Hf3Pd3Al2 [C2/m], (112) surface; DFT-r2SCAN (remark: perhaps lowered by a distortion); surface energy σ 1.67 J m-2